rev-vdW-DF2 run on copper cluster (4 atoms) on SiO2 (α-cristobalite, (101) surface, 4.9 Si-CH3 per nm²), adsorption only, no surface reaction (remark: the same calculation in r2SCAN+rVV10 missed its lab check; the flat form isn't level) finished: energy of the heaped or upright form less the flat-lying form = -0.22 eV